r²SCAN+rVV10 with HSE06 band edges run on tetragonal CuGaSe₂ (110)/trigonal CaMg₂Sb₂ (0001) stack finished: valence offset (film less substrate) = -0.44 eV, conduction offset (film less substrate) = -0.25 eV
r²SCAN+rVV10 with HSE06 band edges run on orthorhombic BaAu₂P₄ (001)/cubic ZnS (110) stack finished: valence offset (film less substrate) = 1.14 eV, conduction offset (film less substrate) = -1.50 eV
r²SCAN+rVV10 with HSE06 band edges run on cubic NaI (100)/cubic LiBr (100) stack finished: valence offset (film less substrate) = 0.92 eV, conduction offset (film less substrate) = -0.75 eV
r²SCAN+rVV10 with HSE06 band edges run on P21/c La2Si2O7(001) on R-3c PrAlO3(10-11) (remark: 4f levels left out) finished: valence offset (film less substrate) = -0.53 eV, conduction offset (film less substrate) = 0.98 eV
r²SCAN+rVV10 with HSE06 band edges run on trigonal Ge₂Sb₂Te₅ (0001)/trigonal Te (101̄0) stack finished: valence offset (film less substrate) = 0.05 eV, conduction offset (film less substrate) = -0.03 eV
r²SCAN+rVV10 with HSE06 band edges run on monoclinic MgWO₄ (010)/tetragonal SrMoO₄ (101) stack finished: valence offset (film less substrate) = -0.58 eV, conduction offset (film less substrate) = -0.95 eV
r²SCAN+rVV10 with dielectric-dependent hybrid r²SCAN band edges run on cubic CuBr (110)/tetragonal ZnSnAs₂ (110) stack (remark: not checked against measurements) finished: valence offset (film less substrate) = -0.83 eV, conduction offset (film less substrate) = 1.22 eV
r²SCAN+rVV10 with HSE06 band edges run on C2/m Al2O3(100) on P4/nmm LaSF(001) finished: valence offset (film less substrate) = -0.82 eV, conduction offset (film less substrate) = 3.46 eV
r²SCAN+rVV10 with HSE06 band edges run on hexagonal MoTe₂ (0001)/orthorhombic Cu₂ZnSiS₄ (010) stack finished: valence offset (film less substrate) = 0.10 eV, conduction offset (film less substrate) = -1.39 eV
r²SCAN+rVV10 with dielectric-dependent hybrid r²SCAN band edges run on cubic AlP (110)/tetragonal AgAlS₂ (110) stack, coincidence cell 2 (remark: this method missed its lab check) finished: valence offset (film less substrate) = 0.46 eV, conduction offset (film less substrate) = -0.80 eV
r²SCAN+rVV10 with HSE06 band edges run on cubic HfO₂ (110)/trigonal SiO₂ (101̄0) stack finished: valence offset (film less substrate) = 0.34 eV, conduction offset (film less substrate) = -2.09 eV
HSE06 run on cubic CuI (110)/cubic InAs (110) stack, coincidence cell 2 (remark: this method missed its lab check) finished: valence offset (film less substrate) = 0.09 eV, conduction offset (film less substrate) = 2.35 eV